Simulation summary

| compound | case | theory | remark | result |
|---|---|---|---|---|
| the reaction CH3CC* → CH2CC* + H* on Mo(110) | - | optB88-vdW//rev-vdW-DF2 | not checked against measurements | reaction energy at infinite separation of the adsorbed species 0.20 eV |
| Ru(0001) (clean surface) | reaction Ru(cymene)(chd) → Ru(cymene)* + chd* (Ru(cymene)(chd) = (1,3-cyclohexadiene)(p-cymene)ruthenium) at a full inhibitor layer of aniline (bound by aniline → C6H6N* + ½ H2; 1.9 per nm²), 1.57 nm² cell | optB88-vdW//r²SCAN+rVV10 | not checked against measurements; a spectator ligand has slipped on or left its metal; its electronic state is in doubt | final-state energy with products adsorbed, relative to reactants at infinite separation 0.20 eV |
| Ta(NH$_3$)F$_4$* → Ta(NH$_2$)F$_4$* + H* on the N-terminated ε-TaN(10-11) surface | - | r²SCAN+rVV10//rev-vdW-DF2 | this method puts whole depositions too far uphill | reaction energy at infinite separation of the adsorbed species -1.13 eV |
| step *Rh(acac)3 → *Rh(CH$_3$C(O)CHC(CH$_2$)O)(acac)2 + *H on the (211) facet of rhodium | acac: acetylacetonate | rev-vdW-DF2 | this method puts whole depositions too far uphill | reaction energy at infinite separation of the adsorbed species -1.73 eV |
| pristine TiN(100) | reaction HfCl4 → HfCl3* + Cl* at a full inhibitor layer of ethanol (bound by EtOH → C2H5O* + ½ H2; 6.7 per nm²), less one molecule per cell,, 1.78 nm² cell | r²SCAN+rVV10 | not checked against measurements | final-state energy with products adsorbed, relative to reactants at infinite separation -2.92 eV |
| regular-density glassy SiO$_2$ (structure created by bond switching) | reaction Si-O + HF → Si-F + H-O of one molecule with one Si-O bond, at one 1.64 Å bond picked for a low product, with the attacked Si bonded to 4 O, and the leaving O to 2 Si at an angle of 143° to the bond | r²SCAN on r²SCAN+rVV10 geometries | the same calculation in r2SCAN+rVV10 missed its lab check on reaction energies; the glass is a bond-switching model | energy change on reaction, starting from the free gas and the gas-free glass (negative when favoured) -1.15 eV |
| reaction HiPr-amd* → iPr-amd* + H* on Cu(111) | HiPr-amd: N,N'-diisopropylacetamidine, iPr-amd: N,N'-diisopropylacetamidinate | rev-vdW-DF2 | not checked against measurements | reaction energy at infinite separation of the adsorbed species 0.19 eV |
| Si(001)-2×1 with H background coverage around the reaction site and one Ge surface atom at the nearest like site not bonded to that site | reaction Cl* + H* → HCl(g) (recombinative desorption) at neighbouring atoms of two dimers in one row (Si-Cl and Si-H), 2.36 nm² cell | rev-vdW-DF2//r²SCAN+rVV10 | not checked against measurements | ΔE$_{rxn}$ (separated products) 3.10 eV; ΔE(ads. products), pre-desorption reaction energy 2.83 eV; ΔE$_{des}$ of the gaseous product 0.27 eV |
| W(110) whose terrace holds 3.5 Cl atoms per nm² | etch step *WOCl + *Cl → WOCl2(g) (the W is an adatom, and takes Cl from the terrace), 1.13 nm² cell | r²SCAN+rVV10 | not checked against measurements | reaction energy with the adsorbed products as the final state 1.10 eV; reaction energy to the adsorbed product in its most stable configuration found 0.82 eV |
| OH-terminated amorphous Al$_2$O$_3$ (7.2 OH nm⁻²) | reaction C4H10O3P* + H* → BuPO3H2 at a full inhibitor layer of butylphosphonic acid (bound by BuPO3H2 + OH* → PC4H10O3* + H2O; 5.4 per nm²), 1.11 nm² cell | ωB97M-V//r²SCAN+rVV10 | r2SCAN+rVV10 missed its lab check on layers' densities and losses; one patch of a glass that a learned potential made; other bonds change too; the slab has a lower form | ΔE$_{rxn}$ to the separated products 1.05 eV |
| elementary step Si$_2$H$_6$(ad) → SiH$_3$SiH$_2$(ad) + H(ad) on acac-modified Ir(111) (ligand density 3.1 nm⁻²) | 1.61 nm² cell, acac: acetylacetonate | optB88-vdW//rev-vdW-DF2 | not checked against measurements; it may split as it lands; the layer rearranges into a lower form than its reference; the layer rearranges into a higher form than its reference, and a lower one may exist; the layer has a lower arrangement that the search missed; the search may have missed a lower arrangement of the layer | reaction energy at infinite separation of the adsorbed species -1.12 eV |
| Si(100)-(2×1), with one OH and one H on each dimer, and every OH on the same side of the row | reaction Si-H* + aniline → Si-NHPh* + H2, 1.18 nm² cell | HSE06-D3(BJ)//r²SCAN+rVV10 | not checked against measurements | final-state energy with products adsorbed, relative to reactants at infinite separation -0.45 eV; overall reaction energy, separated reactants to separated products -0.35 eV; ΔE$_{rxn}$ (separated reactants → separated products, surface annealed) -0.52 eV; gaseous product desorption energy 0.11 eV |
| step in which adsorbed AlH(CH$_3$)$_2$F and adsorbed RhF$_5$ react to give adsorbed Al(CH$_3$)$_2$F and adsorbed RhHF$_5$ on Al/Rh-terminated RhAl(110) | - | rev-vdW-DF2 | this method puts whole depositions too far uphill; a pose with a barely broken bond is lower; the surface itself rearranges | reaction energy at infinite separation of the adsorbed species 1.30 eV |
| amorphous Si3N4 with 4.3 NH2 and 4.3 NH per nm² | reaction N-H* + MoO2Cl2 → N-MoO2Cl* + HCl at a full inhibitor layer of HCOOH (bound by HCOOH + NH2* → CHO2* + NH3; 4.3 per nm²), 1.16 nm² cell | HSE06-D3(BJ)//r²SCAN+rVV10 | not checked against measurements; its edge-sharing tetrahedra may be unusually reactive; one patch of a glass that a learned potential made; the slab has a lower form | final-state energy with products adsorbed, relative to reactants at infinite separation -0.76 eV |
| the reaction CH3NH* → CH2NH* + H* on Al-terminated RuAl(100) | - | optB88-vdW//rev-vdW-DF2 | not checked against measurements | reaction energy at infinite separation of the adsorbed species 0.53 eV |
| loss of one CH$_3$CH(CH$_2$)CH$_3$ ligand from Al(CH$_3$CH(CH$_2$)CH$_3$)3I* to form Al(CH$_3$CH(CH$_2$)CH$_3$)2I* + CH$_3$CH(CH$_2$)CH$_3$* on the aluminum/scandium-terminated Al$_3$Sc(111) facet | - | RPBE//rev-vdW-DF2 | this method puts whole depositions too far uphill; an adsorbate has partly split | reaction energy at infinite separation of the adsorbed species -0.32 eV |
| reaction TiCpCl* → Ti(Cp)* + Cl* on Si-terminated C54-TiSi2(111) | - | RPBE//rev-vdW-DF2 | this method puts whole depositions too far uphill | reaction energy at infinite separation of the adsorbed species -0.32 eV |
| pristine IrO$_2$(110) surface | etch step HCl(g) → Cl (on 1 Ir) + H (on 1 O) (HCl splitting its H-Cl bond, starting over Ir and O), 1.20 nm² cell | rev-vdW-DF2//r²SCAN+rVV10 | not checked against measurements | reaction energy relative to the separated reactants -2.65 eV |
| the reaction CH3O* → CH3* + O* on Sc/Si-terminated ScSi(010) (axes c < a < b) | - | rev-vdW-DF2 | not checked against measurements; the program warned about an electronic state | reaction energy at infinite separation of the adsorbed species -0.75 eV |
| SiF$_2$N(CH$_3$)$_2$_ads → SiFN(CH$_3$)$_2$_ads + F_ads on silicon-terminated CoSi$_2$(111) | - | optB88-vdW//rev-vdW-DF2 | not checked against measurements | reaction energy at infinite separation of the adsorbed species 0.80 eV |
| reaction Ni(tmeda)Cl2* + H* → Ni(tmeda)Cl* + HCl* on Ni(111) | tmeda: tetramethylethylenediamine | optB88-vdW//rev-vdW-DF2 | this method puts whole depositions too far uphill | reaction energy at infinite separation of the adsorbed species 0.55 eV |
| the reaction SiF3N(CH3)2* → SiF2N(CH3)2* + F* on Si-terminated NbSi2(10-12) | - | RPBE//rev-vdW-DF2 | not checked against measurements | reaction energy at infinite separation of the adsorbed species -0.50 eV |
| elementary step CH$_3$NCH* → CH$_3$N* + CH* over the Si termination of hexagonal MoSi$_2$(10-11) | - | optB88-vdW//rev-vdW-DF2 | not checked against measurements | reaction energy at infinite separation of the adsorbed species -0.30 eV |
| bare monoclinic HfO2(001) | etch step *HfF2 + HF(g) → *HfF2-F + H (on 1 O) (HF splitting its H-F bond; once the site has reacted with 2 HF), 1.06 nm² cell | HSE06-D3(BJ)//r²SCAN+rVV10 | not checked against measurements; the product is barely a minimum; the surface is metastable, as it has a lower form | reaction energy relative to the separated reactants -0.07 eV |